Calculated properties

formula  space group  case  functional  remark  theoretical energy band gap [eV]  expt.
KScSn2O6  Pmm2  +0.75% biaxial strain in the (010) plane  GGA-PBE  -  1.38  -
C1 Nb1 Ta1  No. 156  [0001] axis strained uniaxially by -3%  GGA-PBE  -  0.00  -
ordered Mg0.5Zn0.5Se  No. 156  -  PBE0@PBE  -  3.39  -
KBSi2O6  P212121  -  PBE+D3(BJ)  -  5.57  -
As1 Br1 Na1 Y1  No. 160  2 GPa  PBEsol0  -  3.17  -
O6 Si2 Ti1  No. 21  lattice fixed to that of SnSi2O6  r²SCAN+SOC  -  4.47  -
Ga1 Si1  No. 119  lattice fixed to that of SiSn  GGA-PBE  -  0.00  -
Li1 Pd1  No. 187  -  GGA-PBE  -  0.00  -
Ca3 O9 Ti2 Zr1  No. 123  -  PBE0  -  3.75  -
SnGeBi2Te5  R3m  -0.5% biaxial strain in the (0001) plane  HSE  doubtful: the gap is so narrow that the bands may be crossed or inverted  0.08  -
Br1 Hf1 N1  -  2D sheet  GGA-PBEsol  -  2.01  -
BiSb3SeTe5  Cm  -2.4% biaxial strain in the (100) plane  PBE+D3(BJ)  doubtful: the gap is so narrow that the bands may be crossed or inverted  0.08  -
Sr2SbTaO6  P4/mmm  at 8 GPa  r²SCAN  -  0.00  -
Zr2HfO6  I4/mmm  at 3 GPa  vdW-DF-cx  -  3.36  -
Al1 As5 Ga2 In2  No. 160  ε_biax = +1% in the (0001) plane  GGA-PBE  -  0.00  -
ordered Mg0.5Zn0.5O  No. 156  15 GPa  GW (G0W0@PBE)  -  3.88  Mg0.5Zn0.5O (alloy): band gap 4.5 eV (film)